Simulation summary

Q: What does r²SCAN+rVV10 give for one Sn atom on free-standing monolayer h-BN with an isolated B vacancy, rim-substituted by 3 O atoms (transition-state structure for through-plane migration across the sheet)?
A: The absolute out-of-plane displacement from the sheet mid-plane is 0.79 angstrom, the QTAIM charge of Sn is 0.88 e, the Hirshfeld magnetic moment of Sn is 0.00 μ_B, the total magnetic moment is 0 μ_B, the minimum Sn–N distance is 2.03 angstrom and the minimum Sn–B distance is 2.11 angstrom.